DFT results

Calculations on Mg on Si's site next to interstitial Li in α-quartz SiO2 (P3221) (charge +1, spin 1, about C2 symmetry) with DD-PBE0 on HSE06 geometries (remark: the ground state is unsure) yield a net spin on all the Li atoms of 0.00 electrons, a net spin on all the Mg atoms of 0.00 electrons, a net spin on all the O atoms of 2.02 electrons and a net spin on all the Si atoms of -0.02 electrons.